We ran PBE on Ag/Ag(100) at 412 K and 100 ML/s and found that its on-terrace diffusion activation energy E$_a$ is 0.434 eV and its total barrier for downward step crossing is 0.500 eV.
When Pd/Pd(100) at 710 K and 100 ML/s is calculated with PBE, the on-terrace diffusion activation energy E$_a$ is 0.730 eV.